DFT results

1. In2B in Immm: r2SCAN magnetic moment 0.00 Bohr magnetons per atom
2. monoclinic AuFeS4Sr2 in Pm: r2SCAN magnetic moment 0.00 Bohr magnetons per atom
3. trigonal As3S6Sc7 in P-31m: r²SCAN+rVV10 magnetic moment 0.00 Bohr magnetons per atom
4. tetragonal FeSi2Zr2 in P4/mbm: r2SCAN magnetic moment 0.00 Bohr magnetons per atom
5. rhombohedral B2CaHfO6 in R3: PBE0 magnetic moment 0.00 Bohr magnetons per atom
6. monoclinic Ca3La2N4 in C2/m: r2SCAN magnetic moment 0.00 Bohr magnetons per atom
7. CuRh2O4 in I41/amd: r²SCANh magnetic moment 0.00 Bohr magnetons per atom
8. tetragonal Au2Bi2CdCs2 in I4/mmm: r2SCAN magnetic moment 0.00 Bohr magnetons per atom
9. orthorhombic Ca2Si in Pnma: r2SCAN magnetic moment 0.00 Bohr magnetons per atom
10. tetragonal CrIrNi2 in I4/mmm: r2SCAN (remark: the magnetic order is undecided) magnetic moment 0.68 Bohr magnetons per atom
11. In3WO6 in Cm: r2SCAN magnetic moment 0.00 Bohr magnetons per atom
12. orthorhombic GaN5Y4 in Pmn21: r2SCAN magnetic moment 0.00 Bohr magnetons per atom
13. orthorhombic Cu5FO4 in Pma2: r2SCAN magnetic moment 0.00 Bohr magnetons per atom
14. tetragonal Cu2Mg2O3 in I41/amd: r2SCAN magnetic moment 0.00 Bohr magnetons per atom
15. ScCrSi in P4/nmm: r2SCAN magnetic moment 0.00 Bohr magnetons per atom
16. orthorhombic Ag3Ba3V4 in Cmmm: r2SCAN magnetic moment 0.00 Bohr magnetons per atom
17. orthorhombic Mg3O5Zn2 in Immm: r2SCAN magnetic moment 0.00 Bohr magnetons per atom
18. KSc3In3(NO2)F20 in P-1: r2SCAN magnetic moment 0.00 Bohr magnetons per atom
19. orthorhombic Ni2O6W in Pbcn: r²SCAN+U magnetic moment 0.00 Bohr magnetons per atom
20. orthorhombic BiIr2O7 in Imm2: r²SCAN+rVV10 (remark: the magnetic order is undecided) magnetic moment 0.05 Bohr magnetons per atom
21. trigonal BaMnO2 in P3121: r²SCAN+U magnetic moment 0.00 Bohr magnetons per atom
22. hexagonal MnS in P63/mmc: r²SCAN+rVV10 magnetic moment 0.00 Bohr magnetons per atom
23. ZnGaAlAs2Se in P3m1: HSE06 magnetic moment 0.00 Bohr magnetons per atom
24. trigonal BiCdNaSnSr2 in P3m1: r²SCAN+rVV10 magnetic moment 0.00 Bohr magnetons per atom